PBEsol predicts that Cu2ZnGeTe4 (I-42m) (wavelength: 250, thickness: 10) has a share of sunlight that a flat surface absorbs of 64 %, a transmittance of daylight through a film 10 nm thick of 39 %, a width of the hyperbolic range of photon energy of 0.00 eV and a contrast of the reflectance between polarisations at 250 nm of 7 points.

PBEsol gives Cu2TiTe3 (C2/m) (wavelength: 633, thickness: 10) a share of sunlight that a flat surface absorbs of 55 %, a transmittance of daylight through a film 10 nm thick of 28 %, a width of the hyperbolic range of photon energy of 0.00 eV and a contrast of the reflectance between polarisations at 633 nm of 1 points.

r2SCAN gives Ca5Ge3 (I4/mcm) (wavelength: 190, thickness: 10) a share of sunlight that a flat surface absorbs of 57 %, a transmittance of daylight through a film 10 nm thick of 22 %, a width of the hyperbolic range of photon energy of 0.00 eV and a contrast of the reflectance between polarisations at 190 nm of 1 points.

r2SCAN predicts that Fe2CoB2 (P4/mbm) has a share of sunlight that a flat surface absorbs of 42 %, a transmittance of daylight through a film 10 nm thick of 23 %, a plasmonic quality −ε1/ε2 at 633 nm of 0.00, a reflectance at 633 nm of 53 %, a contrast of the reflectance between polarisations at 633 nm of 2 points and a mean ε2 of the transitions between bands from 800 to 2500 nm of 35.2.

r2SCAN predicts that Ti3O5 (C2/m) (wavelength: 633, thickness: 10) has a share of sunlight that a flat surface absorbs of 64 %, a transmittance of daylight through a film 10 nm thick of 72 %, a width of the hyperbolic range of photon energy of 0.31 eV and a contrast of the reflectance between polarisations at 633 nm of 41 points.

r2SCAN+rVV10 predicts that CoTe (P63/mmc) has a share of sunlight that a flat surface absorbs of 48 %, a transmittance of daylight through a film 200 nm thick of 0.00 %, a plasmonic quality −ε1/ε2 at 555 nm of 0.00 and a reflectance at 555 nm of 49 %.

r2SCAN gives CoPt2Al4 (R-3m) a share of sunlight that a flat surface absorbs of 41 %, a transmittance of daylight through a film 10 nm thick of 28 %, a plasmonic quality −ε1/ε2 at 633 nm of 0.39, a reflectance at 633 nm of 61 %, a mean ε2 of the transitions between bands from 800 to 2500 nm of 36.6 and a mean absorption of a small sphere in water from 700 to 1350 nm of 4.6 μm² per μm³.

PBEsol predicts that Ga4BiSb3 (P-43m) (wavelength: 250, thickness: 10) has a share of sunlight that a flat surface absorbs of 53 %, a transmittance of daylight through a film 10 nm thick of 30 %, a width of the hyperbolic range of photon energy of 0.00 eV and a contrast of the reflectance between polarisations at 250 nm of 0 points.